Calculated properties

Task: estimate the PBEsol on r2SCAN geometries result for dissolved Mn in V2N (P-31m) (rich limits set by the pure elements or spontaneous vacancies, ignoring other compounds) (remark: the same calculation in r2SCAN missed its lab check).
Answer: equilibrium activation energy for diffusion by the V vacancy mechanism, relative to its most stable site (V-rich limit) 5.08 eV and equilibrium activation energy for diffusion by the V vacancy mechanism, relative to its most stable site (N-rich limit) 3.39 eV

Task: estimate the PBEsol on r2SCAN geometries result for vacancy-mediated Sc diffusion in MoSi2 (#139) (substitutional on the Mo site, paired with V_Mo) (remark: not checked against measurements; an upper bound; activation energies built on it missed their lab check).
Answer: migration barrier within the (001) plane 6.09 eV, E_m (3D), upper bound 8.88 eV and highest saddle-point energy for solute jumps, relative to the most stable solute–vacancy pair 3.14 eV

Task: estimate the LAK on r2SCAN geometries result for an O atom (bonded to 2 Ga; 3.43 Å from the defect) at an O vacancy (charge 0; the missing O was bonded to 2 In and 1 Ga; nearest metals In at 1.3 Å, In at 1.8 Å, Ga at 2.9 Å, Zn at 3.3 Å and Zn at 3.5 Å) in amorphous 1:3:2 indium-gallium-zinc oxide (remark: such values missed their lab check; a learned potential made the glass).
Answer: ¹⁷O quadrupole coupling constant (C_Q) -4.58 MHz

Task: estimate the PW6B95-D3(BJ)//ωB97X-D3(BJ) result for the gas-phase reaction Ta(NH2)Br4 + NH3 → Ta(NH2)2Br3 + HBr (remark: the same calculation in ωB97M-V missed its lab check on activation energies).
Answer: enthalpy of the singlet transition state for step 2 of 2 relative to the separated reactants at 298 K 34.4 kJ mol⁻¹

Task: estimate the PBEsol ΔSCF on r2SCAN+rVV10 geometries result for a Cl atom (bonded to Si, and to Ir of the surface) of intact adsorbed SiCl2 on Ir(111)-(2×2) with 0.25 ML of O in fcc sites (coverage 0.98 × 10¹⁴ cm⁻²) (remark: its lab check passed, but had no case like this; a bond of the surface opens).
Answer: BE(Cl 2p3/2) relative to the Fermi edge with single-line experimental calibration 198.74 eV

Q: What does DFT-HSE06 give for Mg on Si's site next to vanadium (V, which isn't a vacancy) on Si's site in 4H-SiC (P63mc) (4H polytype, charge 0, spin 1/2, on the hexagonal site of Si and the quasi-cubic site of Si, about C1 symmetry, nucleus: Si with 4 C at 1.85 to 1.89 Å, 1.85 Å from the atom with the most spin, the higher in isotropic coupling's size of 2 such) (remark: the isotropic part lacks core polarization)?
A: The Si-29 contact hyperfine constant is 29.4 MHz and the ²⁹Si dipolar hyperfine coupling T (A∥ = a_iso + 2T) is -1.73 MHz.

Q: What does optB86b-vdW give for parallel AbC AbC-stacked bilayer ZnBr2 (CdI2-type) (bottom-up stacking notation, uppercase anions) (remark: not checked against measurements; sensitive to the choice of valence shells)?
A: The vertical distance between the nearest atomic planes of adjacent layers is 3.245 Å.

Q: What does DFT-r2SCAN give for wz-Al0.67Sc0.33N alloyed with As at an anion fraction of 4.17% (zero external stress, single Al32Sc16N46As2 SQS cell, concerted ferroelectric switching via layered hexagonal geometry) (remark: the same calculation in r2SCAN+rVV10 missed its lab check; real films switch at far lower fields)?
A: The theoretical intrinsic coercivity from the steepest slope of the polarization-reversal path, forward is 31.2 MV/cm and the intrinsic coercive field for backward switching, from the steepest slope of the energy path is 32.4 MV/cm.